DFT results

compound	symmetry	system	method	remark	result	expt.
NbMoPd4	Pmmm	(110) surface, 6.8 Å film	PET-MAD-S 1.6 (machine-learned potential)	-	surface energy γ 1.96 J m⁻²	-
RbCdZrF7	Cmcm	Ba substituting for Rb, 1 in 4	HSE06	-	theoretical widest band gap in the vicinity of the Fermi level 6.811 eV; theoretical highest occupied to lowest unoccupied eigenvalue gap 0.000 eV	-
BaVRuO6(11-20) surface	P312	slab thickness = 7.7 Å	HSE12	not the ground state	total magnetic moment per atom 0.11 μB per atom	-
VWTaC3	P3m1	-	PBEsol	-	B0 347 GPa	-
Pt2SnBi	P-6m2	(11-20) surface, 8.5 Å film	optB86b-vdW	doubtful: it includes the strain energy of another functional's geometry	surface energy γ 1.01 J m⁻²	-
hexagonal CrSi2	-	O on the Si site, substitution level 1/18	HSE06	-	theoretical widest band gap in the vicinity of the Fermi level 0.500 eV; theoretical highest occupied to lowest unoccupied eigenvalue gap 0.349 eV	undoped CrSi2 (P6222): band gap = 0.3 eV (approximate value)
L12 TiPt3	-	In on the Ti site, substitution level 1/8	r2SCAN	doubtful	substitution energy 1.26 eV	-
NbW3S3Se5	Pm	neutral vacancy on the Se sublattice (site 4 of 5), 24-atom simulation cell	r2SCAN+rVV10	doubtful: the average over energy may be far from the value at the Fermi level itself, and can even change the other way	average DOS within approximately ±0.4 eV of the Fermi level 0.180 states/eV per atom	-
Ga3Al2PSb4(11-20) surface	R3m	slab thickness = 8.5 Å	AM05	-	electron affinity χ 3.78 eV	-
L12 Fe3Ni	Pm-3m	(111) surface, 8.0 Å film	optB86b-vdW	-	average DOS within approximately ±0.2 eV of the Fermi level 1.303 states/eV per atom; degree of spin polarisation around EF -38.23 %; max. atomic spin moment ms 2.651 μ_B	-
Cs2LuAgCl6	Fm-3m	neutral vacancy on the Cl sublattice, vs. pure elements, 40 atoms/cell	r2SCAN	-	E_form 4.08 eV	-
Zn5SSe2Te2	Cm	neutral vacancy on the Zn sublattice (next to 1 Se and 3 Te), 30-atom simulation cell	HSE06	-	theoretical widest band gap in the vicinity of the Fermi level 1.766 eV; theoretical highest occupied to lowest unoccupied eigenvalue gap 0.000 eV	-
TiTa2Se4	C2/m	(010) surface, 8.5 Å film	PBEsol	-	vacuum work function 4.30 eV	-
BaCa2Mg	-	film with its surfaces parallel to the (110) planes, ≈12-Å-thick layer, indices in the ordered crystal's lattice basis	HSEsol	-	theoretical band gap 0.00 eV	-
In3AlP2As2	Fmm2	-	PBEsol	-	Hill-averaged shear modulus GH 32.25 GPa; VRH Young's modulus 83.08 GPa; Voigt-Reuss-Hill Poisson ratio ν_VRH 0.288; Vickers hardness (empirical model) 4.870 GPa; longitudinal acoustic velocity (polycrystalline average) 4.762 km/s; S-wave velocity of the polycrystalline material 2.598 km/s	-
NpOSe	P4/nmm	neutral vacancy on the O sublattice, 24-atom simulation cell	HSE06	-	total magnetization of the cell 26 μ_B; max. atomic spin moment ms 3.301 μ_B	-
Sc2Se3	R-3m	-	LDA	-	effective mass of electrons 0.62 m₀	-
rutile VO2	P42/mnm	Fe on the vanadium site, substitution level 1/8	r2SCAN	-	substitution energy 3.33 eV	-
CrIr2	Cmcm	-	HSE12	-	average DOS within approximately ±0.2 eV of the Fermi level 0.499 states/eV per atom	-
ScAlN2	P2/m	Hg substituting for Al (site 1 of 3), 1 in 8	r2SCAN	-	a-axis lattice constant 5.284 Å; length of lattice vector b 3.088 Å; c-axis length 10.37 Å; mean dopant–neighbour distance over the 6 closest atoms 2.365 Å; relative change in volume per atom 4.624 %	-
TiPt8(100) surface	I4/mmm	slab thickness = 4.1 Å	HSE06	-	vacuum work function 5.30 eV	-
Hf2CrSi2(100) surface	P4/mbm	slab thickness = 9.6 Å	HSE06	-	average DOS within approximately ±0.2 eV of the Fermi level 0.364 states/eV per atom; degree of spin polarisation around EF -13.92 %; max. atomic spin moment ms 3.423 μ_B	-
Mg2CdZn3S6	Cm	neutral vacancy on the S sublattice (next to 4 Zn), 24-atom simulation cell	HSE06	-	theoretical widest band gap in the vicinity of the Fermi level 2.403 eV; theoretical highest occupied to lowest unoccupied eigenvalue gap 2.403 eV	-
Ta3AlB8	P6/mmm	neutral Ta-on-Al antisite, 48-atom cell, from the pure elements	PBEsol	-	E_form -1.58 eV	-
Ga3Al2N2P3	Cm	neutral vacancy on the Ga sublattice (site 1 of 3), 30-atom simulation cell	PBEsol	doubtful: the moment doesn't fit the electron count, so bands are partly filled on this k-mesh	total magnetization of the cell 0.618 μ_B; max. atomic spin moment ms 0.158 μ_B	-
Ta2SnO6(110) surface	C2/m	slab thickness = 14.1 Å	HISS+SOC	-	ionization potential 6.36 eV	-
SrCuAs	P-6m2	-	vdW-DF2	doubtful: it includes the strain energy of another functional's geometry	enthalpy of formation -0.79 eV/atom	-
Cd3ZnHgSeTe4	Pm	-	B1WC	doubtful: it includes the strain energy of another functional's geometry	enthalpy of mixing ΔH_mix from the R3m end members Cd3Hg2SeTe4 and Cd3Zn2SeTe4 -2.075 meV per atom	-
Zr3Ir2RhGa3	P-62m	-	HISS	-	theoretical band gap 0.00 eV	-
SnSi13	Imm2	neutral Sn self-interstitial, 28-site supercell, μ_Si at the Si-rich limit	AM05	doubtful: it includes the strain energy of another functional's geometry	E_form 2.29 eV	-
Mg2ZnTe3(010) surface	Cc	slab thickness = 13.4 Å	HSE06	-	theoretical band gap 3.01 eV	-
Pt5Ni4	C2/m	-	PBEsol	-	enthalpy of formation -0.05 eV/atom	-